When a surface Cl atom (bonded to Si, and to C of the adsorbate; 0.1 Å above the adsorbate-free surface's top heavy atom) beside intact adsorbed CH2 on Si(100)-(2×1):Cl with Cl–Si–Si–Cl dimers (adsorbate coverage of 0.85 per nm²) is calculated with PBEsol ΔSCF on r2SCAN+rVV10 geometries (remark: at best metastable, as a reacted form is lower), the core-level Cl 2p3/2 binding energy (from the vacuum level of the adsorbate-free surface, calibrated to one measured line) is 206.12 eV.
We ran r2SCAN ΔSCF on r2SCAN+rVV10 geometries on an N atom (bonded to 2 C and Mo; one of 2 alike) of intact adsorbed Mo(NMe2)4 on amorphous HfO2 bearing 6.7 OH groups per square nanometer (adsorbate coverage of 0.84 per nm²) (remark: its lab check passed, but had no case like this; one small patch, and a learned potential made the glass; a lower magnetic state wasn't used; at best metastable, as a reacted form is lower) and found that its core-level N 1s binding energy (from the vacuum level of the adsorbate-free surface, calibrated to one measured line) is 402.51 eV.
We ran rev-vdW-DF2 on NiCl2* + B* -> NiCl* + BCl* on Ni (111) (remark: the saddle is only one stage's, and another may be higher; a lower path, on which other bonds change too, may exist; DFT didn't follow the whole path) and found that its Ni-Cl distance in the transition state (breaking bond) is 2.12 Å, its Cl-B distance in the transition state (forming bond) is 2.62 Å, its magnitude of the transition state's imaginary frequency (rigid slab) is 10 cm-1, its net Bader charge on the adsorbate in the transition state is -0.30 e and its zero-point correction to the forward barrier is -0.01 eV.
We ran DFT-r2SCAN on Si on Y's site next to Zr on Y's site in cubic Y2O3 in Ia-3 (charge 0, on the Y site with 6 O at 2.25 to 2.33 Å) (remark: such values missed their lab check, which had only other elements) and found that its initial-state Y 3d binding-energy shift from the perfect crystal (one atom 3.1 Å from the defect's centre) is 0.31 eV, its initial-state Y 3d binding-energy shift from the perfect crystal (one atom 4.0 Å from the defect's centre) is 0.28 eV, its initial-state Y 3d binding-energy shift from the perfect crystal (one atom 4.4 Å from the defect's centre) is 0.00 eV, its initial-state Y 3d binding-energy shift from the perfect crystal (one atom 4.5 Å from the defect's centre) is 0.23 eV and its initial-state Y 3d binding-energy shift from the perfect crystal (one atom 4.8 Å from the defect's centre) is 0.08 eV.
We ran r2SCAN+rVV10 on the band of the rock of CH3 bonded to Si (mixed with the antisymmetric Si-C stretch of CH3 bonded to Si; the 3rd highest in wavenumber of 3 such; 2 modes per cell) at the reacting site after the step O-H* + SiMe3(NMe2) → O-SiMe3* + HNMe2 on silylated α-cristobalite SiO2(101) (OSiMe3 coverage 2.4 nm⁻², OH coverage 2.4 nm⁻²) (lateral cell size 1.6 nm²) (remark: such values missed their lab check in r2SCAN+rVV10; one of several forms of this termination; the product may have lower forms; less sure, as it couples to atoms that were held) and found that its harmonic wavenumber of the band's lowest mode is 676 cm-1 and its harmonic wavenumber of the band's highest mode is 681 cm-1.
We ran HISS on an Au-on-Al substitution in alpha-Al2O3 in R-3c, #167 (overall spin moment 2 μB when the defect charge is 0, 1 μB when it is -1) (remark: such values missed their lab check) and found that its relaxation energy (charge 0, from the geometry of charge -1) is 1.48 eV, its Huang Rhys factor (charge 0, from the geometry of charge -1) is 34, its effective phonon energy (charge 0, along the 0/-1 configuration coordinate) is 35 meV, its relaxation energy (charge -1, from the geometry of charge 0) is 1.56 eV, its Huang Rhys factor (charge -1, from the geometry of charge 0) is 39 and its effective phonon energy (charge -1, along the 0/-1 configuration coordinate) is 33 meV.
We ran RPBE//rev-vdW-DF2 on the reaction Al(CH3)2Cl* → Al(CH3)2* + Cl* on Al-terminated γ-TiAl(110) precovered with 4.4 N(CH3)2 per nm² (simulation cell of 1.37 nm² in the surface plane) (remark: the saddle has no imaginary mode on a rigid slab; the layer rearranges into a higher form than its reference, and a lower one may exist) and found that its energy of the transition state relative to the gas-phase reactant is 2.04 eV.
We ran r2SCAN ΔSCF on an O atom (neighbours Ga at 1.80 Å (which has 4 O), In at 2.07 Å (4 O), Ga at 2.21 Å (4 O); 2.54 Å from the defect) at an O vacancy holding two H (charge 0; as two H on metals; the missing O was bonded to 2 In and 1 Ga; nearest metals Ga at 1.9 Å, Ga at 2.7 Å, In at 2.9 Å, Ga at 3.2 Å and In at 3.3 Å) in amorphous In-Ga oxide (In:Ga = 1:2) (remark: not checked against measurements; a learned potential made the glass) and found that its core-level O 1s binding-energy shift (relative to its element's mean in the defect-free film) is -0.96 eV.